DFT results

Q: What does hybrid DFT (HSE06) give for Cu1 O1 P2 Y2 (C2/m)?
A: The calculated direct band gap is 0.49 eV, the calculated energy gap including spin-orbit interaction is 0.39 eV and the calculated direct gap Eg,dir with spin-orbit coupling included is 0.49 eV.

Task: estimate the r²SCAN+rVV10 result for CuBr-IV.
Answer: calculated direct band gap 1.32 eV
As measured, CuBr (zinc blende, F-43m) has a band gap of 3.05 eV (298 K).

Q: What does hybrid DFT (HSE06) give for Cr1 O3 Ti1 (P1)?
A: The calculated direct band gap is 2.15 eV.

Q: What does hybrid DFT (HSE06) give for O33 Ta12 W1 (C2)?
A: The calculated direct band gap is 4.14 eV, the calculated energy gap including spin-orbit interaction is 3.74 eV and the calculated direct gap Eg,dir with spin-orbit coupling included is 4.12 eV.

Q: What does hybrid DFT (HSE06) give for RbK5As2 (P3m1)?
A: The calculated direct band gap is 0.77 eV and the calculated energy gap including spin-orbit interaction is 0.64 eV.

Task: estimate the hybrid DFT (HSE06) result for Al2 Au1 Cu1 O4 (P-6m2).
Answer: calculated direct band gap 2.83 eV, calculated energy gap including spin-orbit interaction 2.12 eV and calculated direct gap Eg,dir with spin-orbit coupling included 2.50 eV

Task: estimate the hybrid DFT (HSE06) result for Cu3Co(OH)6Cl2 (P21).
Answer: calculated direct band gap 3.53 eV

Task: estimate the r²SCAN+U result for Br6 Cs2 Hg1 Np1 (Pmmn).
Answer: calculated direct band gap 1.61 eV and calculated energy gap including spin-orbit interaction 1.59 eV

Task: estimate the r²SCAN+rVV10 result for SmBiO2Br2 (P4mm) (remark: 4f levels left out).
Answer: calculated direct band gap 3.03 eV

Q: What does hybrid DFT (HSE06) give for Cl5 F1 Ge3 (Cm)?
A: The calculated direct band gap is 3.96 eV and the calculated energy gap including spin-orbit interaction is 3.82 eV.

Task: estimate the r²SCAN+U result for Ce1 Cs2 F6 Li1 (Fm-3m).
Answer: calculated direct band gap 2.37 eV

Q: What does hybrid DFT (HSE06) give for Bi1 O8 Pa2 Pm1 (Pmmm) (remark: 4f levels left out)?
A: The calculated direct band gap is 3.30 eV, the calculated energy gap including spin-orbit interaction is 2.99 eV and the calculated direct gap Eg,dir with spin-orbit coupling included is 3.15 eV.

Q: What does hybrid DFT (HSE06) give for CuC10N2H6I4Cl2 (P-1)?
A: The calculated direct band gap is 2.77 eV and the calculated energy gap including spin-orbit interaction is 2.69 eV.

Q: What does hybrid DFT (HSE06) give for Br4 O3 Pa2 (C2/m)?
A: The calculated direct band gap is 3.15 eV, the calculated energy gap including spin-orbit interaction is 2.89 eV and the calculated direct gap Eg,dir with spin-orbit coupling included is 2.89 eV.

Task: estimate the hybrid DFT (HSE06) result for H7 Li1 Mg2 Ru1 (P63/mmc).
Answer: calculated direct band gap 4.55 eV and calculated energy gap including spin-orbit interaction 4.53 eV

Task: estimate the hybrid DFT (HSE06) result for Mn1 Rb2 S2 (Ibam).
Answer: calculated direct band gap 3.61 eV

Task: estimate the r²SCAN+rVV10 result for C16H12Cl3NO3 (P-1).
Answer: calculated direct band gap 3.01 eV

Q: What does hybrid DFT (HSE06) give for O6 Os1 Rb1 Te1 (P312)?
A: The calculated direct band gap is 2.11 eV.

Q: What does hybrid DFT (HSE06) give for Ba2 Mo1 O6 Sm1 (P-1) (remark: 4f levels left out)?
A: The calculated direct band gap is 1.28 eV.

Q: What does r²SCAN+U+rVV10 give for Br5 Cs3 Ni1 (C2/m)?
A: The calculated direct band gap is 2.24 eV.

Task: estimate the hybrid DFT (HSE06) result for Ba3 Mn3 N5 (P-1).
Answer: calculated direct band gap 1.15 eV

Task: estimate the hybrid DFT (HSE06) result for CHLiO2 (C2/c).
Answer: calculated direct band gap 6.91 eV and calculated energy gap including spin-orbit interaction 6.88 eV

Task: estimate the hybrid DFT (HSE06) result for Ba1 Ir1 O5 Rb2 (Immm).
Answer: calculated direct band gap 2.02 eV

Task: estimate the hybrid DFT (HSE06) result for Ho2 Pa1 Rb2 Se6 (C2/m) (remark: 4f levels left out).
Answer: calculated direct band gap 2.12 eV